Simulation summary

Within DFT-PBEsol, the neutral Ti_Al defect (next to 8 Al, 3 Nb and 1 Ti) in TiNbAl6 (space group C2/m) (24-atom supercell) is found to have a mean outward relaxation of the nearest neighbours around the defect of -0.007 Å and a maximum change in position of a host atom of 0.035 Å.